First-principles data

Calculations on the ligand transfer F* + Sn(acac)2 → acac* + SnF(acac), which hands acac to a top Zr atom (originally bonded to 6 F) on β-ZrF4(100) slab (cell area 1.54 nm²) with r2SCAN+rVV10 yield a O-Zr distance at the transition state (a bond that the reaction forms) of 2.06 Å, a Sn-F distance at the transition state (a bond that the reaction forms) of 2.52 Å, a Sn-O distance at the transition state (a bond that the reaction breaks, shorter of two) of 2.31 Å, a Sn-O distance at the transition state (a bond that the reaction breaks, longer of two) of 2.78 Å, a F-Zr distance at the transition state (a bond that the reaction breaks) of 1.96 Å and a lower bound on the transition state's imaginary frequency of 38 cm-1.

Calculations on the ligand transfer O* + Hacnac → O-H* + acnac* (acnac = 4-iminopent-2-en-2-olate), which hands acnac to a top Zr atom (originally bonded to 6 O) on clean (-111) facet of m-ZrO2 (cell area 1.33 nm²) with r2SCAN+rVV10 yield a O-Zr distance at the transition state (a bond that the reaction forms) of 2.20 Å, a H-O distance at the transition state (a bond that the reaction forms) of 1.27 Å, a H-N distance at the transition state (a bond that the reaction breaks) of 1.25 Å and a lower bound on the transition state's imaginary frequency of 921 cm-1.